DFT results

ScInZnSe3 (Cmcm) (+1% (010) biaxial strain) was studied in r2SCAN, where its average high-frequency dielectric constant equals 8.713 and its n_avg (long-wavelength limit, mean over directions) equals 2.952.
Within MACE-MPA-0 (machine-learned potential), NbNiGe (I4/mmm) is found to have an E_form of -0.47 eV/atom.